DFT results

Q: What does DFT (PBEsol) give for Cu2Au8Mn in C2/m?
A: The density of states within about 0.4 eV of the Fermi level is 0.320 states/eV per atom, the spin polarisation near the Fermi level is -7.67 % and the largest spin moment on one atom is 4.021 μB.